First-principles data

| Compound | System | Theory | Remark | Result |
|---|---|---|---|---|
| a CuInP2S6-type monolayer of CuSbP2S6 | relaxed from a polar start, dipole pointing up | r2SCAN+rVV10 | not checked against measurements; another form is lower than the polar one | d$_{min}$(Sb–S) for Sb with CN = 6 2.69 Å; maximum Sb-S distance for Sb with 6 neighbors 2.86 Å; Cu–S distance, CN(Cu) = 3 2.22 Å |
| In-Ga-O in the amorphous phase (In:Ga at. ratio 3:1) | H atom (neighbours In at 1.80 Å (which has 4 O), In at 2.04 Å (5 O); nearest O at 2.54 and 2.55 Å) at interstitial H (charge -1; as H on metal; nearest metals In at 1.8 Å, In at 2.0 Å, Ga at 2.9 Å, In at 3.1 Å and In at 3.3 Å) | HSE06 on r2SCAN geometries | such values missed their lab check, which had only other elements; a learned potential made the glass; usually not the lowest form at this charge | ²H NMR quadrupolar coupling parameter C_Q 0.045 MHz; asymmetry η$_Q$ of the quadrupole coupling tensor 0.55 |
| diamond-cubic germanium | N substitutional complexed with a Sn substitutional (N$_{Ge}$–Sn$_{Ge}$), total spin moment of 1 μB in the 0 charge state and 0 μB in the -1 charge state | r2SCAN | such values missed their lab check | Franck–Condon shift d$_{FC}$ in charge state -1, from the geometry of charge state 0 0.02 eV |
| W at the Σ3 (112)[1-10] symmetric tilt grain boundary in fcc Rh | substituting for Rh, 1.41 solute atoms per nm² | PBEsol + Landauer transport | the same calculation in r2SCAN missed its lab check on pure metals' clean boundaries; the solute hardly binds there; the solute's site lies off the boundary plane; may not be converged | change in specific resistance relative to the clean grain boundary 0.045 fΩ m²; specific resistance 0.430 fΩ m²; mean electron reflection probability 49.7 %; Landauer conductance per unit cross-sectional area 1.154 ×10¹⁵ S/m² |
| Te/Te-interfaced GaSe-type In$_2$SeTe bilayer, atomic planes Se-In-In-Te-Te-In-In-Se from the bottom, sliding AbbA BccB to AbbA CaaC | anion positions in capital letters, lowest atomic plane first | LDA | not checked against measurements | 2D stiffness coefficient C11 of a single layer 52.5 N/m; 2D stiffness coefficient C12 of a single layer 14.0 N/m |
| a-InGaZnO (In:Ga:Zn = 2:1:1) | O atom (of those within 4 Å) whose 1s level changes most at an O vacancy (charge +2) | LAK with a full core hole on r2SCAN geometries | such values missed their lab check; a learned potential made the glass; some sites aren't minima in HSE06; some sites include a lasting rearrangement of the glass | mean O K-edge absorption onset over 34 sites (cross-section threshold 0.25 Mb, 1 eV broadening, calibrated to the measured ZnO peak) 531.64 eV; lowest O K-edge XAS onset energy among 34 sites (at a cross section of 0.25 Mb, broadened by 1 eV, aligned to the experimental ZnO peak) 530.07 eV; highest O K-edge XAS onset energy among 34 sites (at a cross section of 0.25 Mb, broadened by 1 eV, aligned to the experimental ZnO peak) 532.72 eV; 1σ width of the distribution of O K-edge absorption onset energies over 34 sites 0.50 eV; average O K-edge XAS onset for the 4 atoms with 2 In and 1 Ga nearest neighbors (σ$_{abs}$ = 0.25 Mb, 1 eV broadening, calibrated against the measured peak of ZnO) 531.71 eV; arithmetic mean of the oxygen K-edge onsets of the 4 sites with bonds to 2 indium, 1 gallium and 1 zinc atoms (defined at 0.25 Mb, 1 eV spectral broadening, energy axis calibrated with the measured ZnO peak) 531.90 eV |
| wurtzite gallium nitride | As replacing N complexed with Be replacing Ga (As$_{N}$–Be$_{Ga}$), charge -1, atom: Ga with 3 N at 1.94 to 1.95 Å and 1 As at 2.26 Å, 2.3 Å from the defect | HSE06 ΔSCF on r2SCAN geometries | such values missed their lab check, which had only other elements | ΔE$_B$(Ga 2p) relative to the perfect crystal -0.65 eV |
| Q³ α-cristobalite SiO$_2$(101) surface (4.9 SiOH nm⁻²) | band of the C-C stretch of CH bonded to two C and Hf (mixed with the bend of CH bonded to two C and Hf; the 2nd highest in wavenumber of 3 such; 6 modes per cell) at the reacting site after the step O-H* + Hf(MeCp)2Me(OMe) → O-Hf(MeCp)2Me* + MeOH, simulation cell of 1.6 nm² | r2SCAN+rVV10 | not checked against measurements; the product may have lower forms | infrared band strength per cell for out-of-plane polarisation 2.2 km/mol |